LDA (VWN) run on Cs2LiBiBr6 (No. 225), under uniaxial strain of +1% in the [111] direction finished: directional harmonic mean hole mass ⟨1/mh*⟩⁻¹ = 1.457 m_e
DFT (PBEsol) run on SrCaAsI (No. 25), +1% equibiaxial strain in (001) finished: directional harmonic mean hole mass ⟨1/mh*⟩⁻¹ = 0.828 m_e, ΔE vs. the undeformed cell = 0.348 meV/atom, half-trace of the in-plane stress tensor (compression negative) = 0.133 GPa